1. pristine (10-10) facet of β-phase Si3N4, etch step HF(g) → F (on 1 Si) + H (on 1 N), with the surface's N-Si parted (HF splitting its H-F bond, starting over Si and N), 1.32 nm² surface cell: RPBE//r2SCAN+rVV10 (remark: not checked against measurements; other bonds change too) ΔE_min of the same dissociation, separated reactants → lowest product found, any bonding -4.16 eV
2. clean Ta(110), etch step HBr(g) → Br (on 3 Ta) + H (on 3 Ta) (HBr breaking its H-Br bond), 1.23 nm² surface cell: RPBE//r2SCAN+rVV10 (remark: not checked against measurements) net energy change ΔE from infinitely separated reactants to the lowest-energy product structure found for the same dissociation (whether or not bonded as in the equation) -3.04 eV